Simulation summary

- Hf2FeIr3 in Cmmm: hybrid DFT (HSE06) theoretical band gap Eg 0.00 eV
- K5AgO2Se in P4/mmm: HISS elastic-constant Debye temperature TD 231.1 K
- ZrNb2Mn3 in I4/mmm: MACE-MPA-0 (machine-learned potential) (remark: without LO-TO splitting) highest-frequency Γ mode without LO–TO splitting 244 1/cm
- VSn3Se8 in P-3m1: rev-vdW-DF2 mean atomic volume 24.7 Å3/atom
- CaMgPb2P4 in C2: DFT (r2SCAN) mean atomic volume 28.7 Å3/atom
- LiHf2N3 in P-3m1: DFT (PBEsol) me* 0.59 m_0
- MnFe4Pt4Ni in P4mm: DFT (r2SCAN) (remark: doubtful: it includes the strain energy of another functional's geometry) ΔEf -0.31 eV/atom
- Cd3Zn5S6Te2 in P3m1, -0.8% (0001) biaxial strain: DFT (r2SCAN) E(ε) − E(0) 1.080 meV atom⁻¹, mean in-plane stress σ∥ (positive = tensile) -0.917 GPa
- CaLaCu2Si4 in Amm2: DFT (PBEsol) ΔEf -0.56 eV/atom
- C7H5IO2 in P21: PET-OMat-S+D3(BJ) (machine-learned potential) lowest optical-branch frequency at the BZ center (negative for an imaginary mode) 29.11 1/cm
- Ca4CdSn2 in R-3m, external pressure of 6 GPa: OFR2 mean density of states in a window of roughly ±0.2 eV centred on EF 0.233 states/eV per atom
- NbSn2S3Se3 in R3: r2SCAN+rVV10 mean atomic volume 24.5 Å3/atom
- KSc2NbO6 in C2/m: hybrid DFT (HSE06) theoretical band gap Eg 4.90 eV
- Ba2AuN in R3m: MS-B86bl ΔEf -0.49 eV/atom
- KCu2PSe4 in I222: SevenNet-l3i5 (machine-learned potential) mean atomic volume 26.0 Å3/atom
- tetragonal calcium titanium trioxide in I4/mcm, +1.5% strain along the [110] axis, no transverse cell relaxation: DFT (r2SCAN) (remark: without LO-TO splitting) highest-frequency Γ mode without LO–TO splitting 831 1/cm